DFT results

BaAg2SiS4 (I222) / r²SCAN / refractive index for light polarized along the a axis: 2.440 / n (E ∥ b): 2.397 / n (E ∥ c): 2.274
AgZn2BO4 (I-42m) / r²SCAN / refractive index for light polarized perpendicular to the c axis: 2.092 / n (E ∥ c): 2.041
hexagonal CuNd3GeS7 (P63, hexagonal) / r²SCAN / refractive index for light polarized perpendicular to the c axis: 2.669 / n (E ∥ c): 2.605
rhombohedral Ga2MgO4 (R3m, rhombohedral) / r²SCAN / refractive index for light polarized perpendicular to the c axis: 1.898 / n (E ∥ c): 1.861; vs observed: Ga2MgO4 (spinel, Fd-3m): refractive index = 2 (single crystal, at 300 nm, ellipsometry), refractive index = 1.869 (single crystal, at 800 nm, ellipsometry)
tetragonal SnAlAgTe4 (I-4, tetragonal) / r²SCAN and r²SCAN+rVV10 / refractive index for light polarized perpendicular to the c axis: 3.089 / n (E ∥ c): 3.129
chalcopyrite GaAgS2 (I-42d, tetragonal) / r²SCAN / refractive index for light polarized perpendicular to the c axis: 2.521 / n (E ∥ c): 2.459; vs observed: refractive index = 2.383 (single crystal, at 5300 nm, in the basal plane), refractive index = 2.5303 (single crystal, at 600 nm, along c, 293 K)
wurtzite BeS (P63mc) / r²SCAN / refractive index for light polarized perpendicular to the c axis: 2.216 / n (E ∥ c): 2.239
orthorhombic Zr3O3N2 (Cmc21, orthorhombic) / r²SCAN / refractive index for light polarized along the a axis: 2.263 / n (E ∥ b): 2.395 / n (E ∥ c): 2.339
La2Se2S (Cmc21) / r²SCAN / refractive index for light polarized along the a axis: 2.683 / n (E ∥ b): 2.742 / n (E ∥ c): 2.643
quartz-type BPO4 / r²SCAN / refractive index for light polarized perpendicular to the c axis: 1.635 / n (E ∥ c): 1.650; vs observed: refractive index = 1.639 (quartz type, single crystal, at 589 nm, in the basal plane), refractive index = 1.648 (quartz type, single crystal, at 589 nm, along c)
Cu2SiS3 (Cmc21) / r²SCAN / refractive index for light polarized along the a axis: 2.775 / n (E ∥ b): 2.735 / n (E ∥ c): 2.889
triclinic Ga2BaSiS6 (P1, triclinic) / r²SCAN / RI for light linearly polarised in the direction θ = 36° (from z), φ = −112° (from x): 2.233 / RI for light linearly polarised in the direction θ = 89° (from z), φ = −21° (from x): 2.238 / RI for light linearly polarised in the direction θ = 54° (from z), φ = 70° (from x): 2.294
orthorhombic TbCsSiS4 (P212121, orthorhombic) / r²SCAN and r²SCAN+rVV10 / refractive index for light polarized along the a axis: 2.162 / n (E ∥ b): 2.121 / n (E ∥ c): 1.953
monoclinic Ga3LaCaOS6 (P21, monoclinic) / r²SCAN / n (E ∥ c): 2.225 / n (E ∥ b): 2.227 / refractive index for light polarized along the a axis: 2.303
rhombohedral SnZrCa2O6 (R3, rhombohedral) / r²SCAN / refractive index for light polarized perpendicular to the c axis: 1.999 / n (E ∥ c): 1.971
monoclinic Au2CaF12 (C2, monoclinic) / r²SCAN / RI for light linearly polarised in the direction θ = 67° (from z), φ = 0° (from x): 1.615 / n (E ∥ b): 1.619 / RI for light linearly polarised in the direction θ = 23° (from z), φ = 180° (from x): 1.629